Simulation summary

Calculations on Ru3Pt (Pm-3m) with PET-OMAD-S (machine-learned potential) yield a G_VRH of 201.5 GPa, a Hill-averaged Young's modulus of 496.7 GPa, a maximum zone-centre phonon frequency ω_max of the modelled cell of 182.5 cm^-1, a mixing energy relative to Pt and Ru in the Fm-3m structure of -0.101 meV per atom, a polycrystalline Poisson's ratio ν (Hill average) of 0.232 and a longitudinal acoustic velocity (polycrystalline average) of 6.189 km/s.
With PET-OMat-S (machine-learned potential), we obtain for trigonal CaLaPtCu (P3m1) a G_VRH of 20.71 GPa, a Hill-averaged Young's modulus of 55.62 GPa, a C11 of 83.31 GPa, a C12 of 45.99 GPa, a C13 of 41.74 GPa and a C33 of 106.2 GPa.
With PBEsol, we obtain for tetragonal ordered Ge0.2Si0.8C (I-4m2) a G_VRH of 178.4 GPa, a Hill-averaged Young's modulus of 419.0 GPa, a C11 of 487.6 GPa, a C12 of 24.08 GPa and a C13 of 133.7 GPa.
Calculations on L12 AgCu3 (Pm-3m) with PET-OMAD-S (machine-learned potential) yield a G_VRH of 47.60 GPa, a Hill-averaged Young's modulus of 128.8 GPa, a C11 of 179.0 GPa, a C12 of 130.1 GPa, a C44 of 74.25 GPa and a polycrystalline Poisson's ratio ν (Hill average) of 0.353.